Simulation summary

Task: estimate the PET-OMAD-S (machine-learned potential) result for C3Hf2Ta in I4/mmm, tetragonal.
Answer: bulk modulus 255 GPa

Q: What does rVV10 give for MoSe2Te2V in P-6m2, hexagonal?
A: The bulk modulus is 39 GPa.

Task: estimate the PBEsol result for Cl6MgRbSc in P312, trigonal.
Answer: bulk modulus 18 GPa

Task: estimate the PBEsol result for AsCa4ClSe2 in I4/mmm, tetragonal.
Answer: bulk modulus 46 GPa

Q: What does PET-OMAD-S (machine-learned potential) give for RhSiV6 in Pm-3, cubic?
A: The bulk modulus is 202 GPa.

Q: What does PET-MAD-S 1.6 (machine-learned potential) give for BiNa2Te4Y in P2/m, monoclinic?
A: The bulk modulus is 30 GPa.

Q: What does SevenNet-0+D3(BJ) (machine-learned potential) give for BaSiS3 in C2/m?
A: The bulk modulus is 30 GPa.

Q: What does r2SCAN give for HfTaCu in P4/nmm?
A: The bulk modulus is 152 GPa.

Task: estimate the PBEsol+D4 result for Cs3SO4F in P-43m.
Answer: bulk modulus 28 GPa

Task: estimate the PET-OMat-S (machine-learned potential) result for BaLi3 in Pmmm.
Answer: bulk modulus 11 GPa

Q: What does PET-MAD-S 1.6 (machine-learned potential) give for GeLuTe in P4/nmm, tetragonal?
A: The bulk modulus is 58 GPa.

Task: estimate the PBEsol result for In4Ti5Zn2Zr in I4mm, tetragonal.
Answer: bulk modulus 112 GPa